We ran r2SCAN on a (101)-oriented surface of tetragonal Ag2Ca3 (space group P4/mbm, tetragonal) (11.4-Å-thick slab) and found that its work function is 2.94 eV.

We ran BEEF-vdW on the (001) surface of TiAu2Zn2 (space group Cmcm) (4.3 Å film) and found that its work function is 4.55 eV.

When a (100)-oriented surface of tetragonal FeRu3Sc4 (space group I4/mmm, tetragonal) (4.5-Å-thick slab) is calculated with PBEsol, the work function is 3.70 eV.

We ran PBEsol on a (101)-oriented surface of tetragonal FeHf4Si (space group P4/mcc, tetragonal) (4.1-Å-thick slab) and found that its work function is 3.85 eV.